| formula | case | theory | remark | Em − Em(r2SCAN) for migration 10 Å from the lowest site [eV] |
|---|---|---|---|---|
| additional potassium atom in the amorphous ZrO2 matrix | +1 charge state, average over supercells | RPA on r2SCAN's orbitals | not checked against measurements; a learned potential made the glass; a lower path may be missing; from 1 of 3 cells | -0.02 |